Q: What does r²SCAN give for the (100) surface of CrCo3 (I4/mmm) (5.2 Å thick film)?
A: The γ_surf is 2.28 J/m^2.

Q: What does mBEEF give for the (010) surface of Rb2AgCl7 (C2/m) (13.7 Å thick film) (remark: doubtful: it includes the strain energy of another functional's geometry)?
A: The γ_surf is 0.15 J/m^2.